Calculated properties

With DFT (r2SCAN), we obtain for Mg2Zn [Ibam, No. 72] a total magnetic moment per atom of 0.00 μB/atom.
With BEEF-vdW against the same mixture relaxed again, we obtain for La3InB [Pm-3m] (compare: mixture) an E(compound) − E(competing-phase mixture) in BEEF-vdW of 197 meV/atom.
Calculations on Ra2GeO4 [Cmce] with DFT (r2SCAN) yield a mean atomic volume of 18.5 A^3/atom.
Calculations on Mo3OsPt2 [P4/mmm] with DFT (r2SCAN) yield a total magnetic moment per atom of 0.00 μB/atom.